{"compound": "dissociation of adsorbed CH3CH2I into adsorbed CH2CH2I and H on CH2CHCHCH2-precovered Mo(110) (1.8 CH2CHCHCH2 per nm²)", "system": "A = 1.12 nm²", "method": "optB88-vdW//rev-vdW-DF2", "remark": "the same calculation in rev-vdW-DF2 missed its lab check on clean surfaces' barriers; an adsorbed state may be short-lived; the layer has a lower arrangement that the search missed; the saddle is mainly another motion than the bond's breaking; further bonds break past the saddle", "E_a,rev (from separately adsorbed products) [eV]": 0.52}